Computed values

WPuN3 (Ama2) | r2SCAN meta-GGA | total magnetic moment per atom: 0.0 μ_B/atom
AlPt6Mn (P4/mmm) | r2SCAN meta-GGA | total magnetic moment per atom: 0.6 μ_B/atom